DFT results

When MoSeTe (P$\bar{6}$m2, #187) (-2.4% biaxial strain in the (0001) plane) is calculated with DFT-LDA, the calculated width of the largest electronic gap close to E$_F$ is 0.341 eV and the calculated HOMO-LUMO gap is 0.341 eV.